oxygen vacancy near the interface between a HfO2/SiO2 stack and Si0.75Ge0.25(001) strained to the silicon lattice, 2.2 Å into the amorphous SiO2 from interface 1, the upper (001) face of Si0.75Ge0.25 against SiO2, at a site bonded to 2 Si; r2SCAN (remark: one site in one model; shallow levels aren't counted); q (E_VBM ≤ EF ≤ E_CBM, Si0.75Ge0.25): 0.00 e